| Crystal | Space group | System | Functional | Work function [eV] |
|---|---|---|---|---|
| Nb2V2C3 | C2/m | (101) surface | r2SCAN | 3.61 |
| Bi2 Co3 Li1 Sn1 Zr3 | P3m1 | (11-20) facet, NM calculation | r²SCAN+rVV10 | 3.71 |
| Sr3Ge2N2 | P21/m | (10-1) surface | r²SCAN+rVV10 | 3.09 |
| L10 MnGa | P4/mmm | (110) surface | r2SCAN | 4.44 |
| Co1 Ni2 Si6 | C2/c | (13-3) facet, NM calculation | PBEsol | 4.93 |
| Ge3 Mo1 Zr4 | P-31m | (0001) facet | r2SCAN | 3.15 |
| Mo5 Rh2 Ti3 | P4/mmm | (105) facet | r2SCAN | 4.45 |
| N5 Na1 Ta3 | Cmcm | (043) facet | r2SCAN | 3.15 |